{"compound": "ordered Hf0.25Zr0.75C", "space_group": "P4/mmm", "system": "ε_biax = +0.5% in the (001) plane", "method": "GGA-PBEsol", "average volume per atom [Å3/atom]": 12.7}
{"compound": "Hf4WSi5", "space_group": "R-3m", "system": "at 9 GPa", "method": "r²SCAN", "average volume per atom [Å3/atom]": 17.3}
{"compound": "WMo", "space_group": "R3", "system": "-2.4% biaxial strain in the (10-10) plane", "method": "r²SCAN", "average volume per atom [Å3/atom]": 15.7}
{"compound": "tin zinc oxide SnZnO2", "space_group": "R3m", "method": "GGA-PBE", "average volume per atom [Å3/atom]": 15.8}